Computed values

r2SCAN+rVV10 gives CuPt-ordered AlAs2Ga (remark: no self-trapped carrier was found) a self-trapping energy of the hole polaron of 0.00 eV.

DFT (r2SCAN) predicts that CuKO [I4/mmm] has a self-trapping energy of the hole polaron of 0.20 eV and a self-trapped hole (STH) level above Ev of 0.54 eV.